Calculated properties

Q: What does HSEsol give for CdAlGeN3 (space group P21)?
A: The theoretical band gap is 3.00 eV.

Task: estimate the an optimally tuned hybrid with spin-orbit coupling result for Rb2LiAlF6 (space group Fm-3m).
Answer: theoretical band gap 13.32 eV

Q: What does DFT-HSE06 give for Ba3Hf3O6(BO3)2 (space group P-62m)?
A: The theoretical band gap is 5.30 eV.

Q: What does DFT-HSE06 give for KCrTe2 (space group R3m)?
A: The theoretical band gap is 0.70 eV.

Task: estimate the GW (G0W0 from r2SCAN) result for GeNb2O6 (space group Cc).
Answer: theoretical band gap 3.26 eV

Task: estimate the DFT-HSE06 result for BaIn2GeS6 (space group P1, #1).
Answer: theoretical band gap 3.18 eV

Task: estimate the DFT-PBE result for SmInF6 (space group Imma, #74) (remark: 4f levels left out).
Answer: theoretical band gap 5.53 eV

Task: estimate the r2SCAN+rVV10 result for MnSb4 (space group P2_1/c, #14).
Answer: theoretical band gap 0.00 eV

Q: What does DFT-HSE06 give for LaScMoO6 (space group P2_12_12, #18)?
A: The theoretical band gap is 3.96 eV.

Q: What does HSEsol give for CsTlSn2Se6 (space group P1, #1)?
A: The theoretical band gap is 1.97 eV.

Q: What does r2SCAN+rVV10 give for KF·5H2O (space group P1, #1) (no spin)?
A: The theoretical band gap is 6.31 eV.

Task: estimate the DFT-HSE06 result for Li2VO2 (space group P-3m1).
Answer: theoretical band gap 3.70 eV